First-principles data

H2O on amorphous SiO2 (4.1 F per nm²), non-dissociative adsorption, θ = 0.69 nm⁻² by ωB97M-V//r2SCAN+rVV10 (remark: not checked against measurements; one small patch, and a learned potential made the glass; the surface is metastable, as it has a lower form) => adsorption energy (negative if bound) -0.37 eV